Simulation summary

Task: estimate the r²SCAN+U result for orthorhombic CoNaF₃ [Pnma, #62].
Answer: mean local plus induced spin moment per Co atom 3 μ_B

Task: estimate the r²SCAN result for monoclinic MoCu₂Br₆ [C2/m, #12].
Answer: mean local plus induced spin moment per Cu atom 0.47 μ_B and mean local plus induced spin moment per Mo atom 2.84 μ_B

Q: What does r²SCAN give for orthorhombic CrPrO₃?
A: The mean local plus induced spin moment per Cr atom is 2.93 μ_B.

Task: estimate the r²SCAN result for triclinic Pb₂AgBaF₈ [P-1, #2].
Answer: mean local plus induced spin moment per Ag atom 1 μ_B

Task: estimate the r²SCAN result for Ca2LaMn2O7 [I4/mmm].
Answer: mean local plus induced spin moment per Mn atom 3.49 μ_B

Q: What does r²SCAN+U+rVV10 give for triclinic CoC₈O₄F₄·4H₂O [P-1, #2]?
A: The mean local plus induced spin moment per Co atom is 3 μ_B.

Task: estimate the r²SCAN+U result for orthorhombic VCa₂NaF₈ [Cmmm, #65].
Answer: mean local plus induced spin moment per V atom 2 μ_B

Q: What does r²SCAN give for hexagonal FeTaB₄ [P6/mmm, #191]?
A: The mean local plus induced spin moment per Fe atom is 2.87 μ_B.

Q: What does r²SCAN give for tetragonal Mg₅YCa₄ [P4/mmm, #123]?
A: The mean local plus induced spin moment per Y atom is 0.34 μ_B.

Q: What does r²SCAN+U give for BaLaCrTiO6 [F-43m]?
A: The mean local plus induced spin moment per Cr atom is 3 μ_B.

Q: What does r²SCAN give for V2RhPd2 [I4/mmm] (remark: With all its spins parallel, the crystal lies 23 meV per spin above this order in r2SCAN, which is far less than in the model. So its spins don't follow the model, and none of these values can be relied on)?
A: The mean local plus induced spin moment per V atom is 0.85 μ_B.

Task: estimate the r²SCAN result for tetragonal AgZrMg₂ [P4/mmm, #123].
Answer: mean local plus induced spin moment per Zr atom 0.70 μ_B

Q: What does r²SCAN+U+rVV10 give for monoclinic VHg₃O₂F₆ [C2/m, #12]?
A: The mean local plus induced spin moment per V atom is 1 μ_B.

Q: What does r²SCAN give for cubic ReSrF₆ [Fm-3m, #225]?
A: The mean local plus induced spin moment per Re atom is 3 μ_B.

Q: What does r²SCAN give for orthorhombic FeHf₃C [Cmcm, #63]?
A: The mean local plus induced spin moment per Fe atom is 1.89 μ_B.

Task: estimate the r²SCAN result for orthorhombic Hf₂AgTeO₈ [Cmmm, #65].
Answer: mean local plus induced spin moment per Ag atom 0.80 μ_B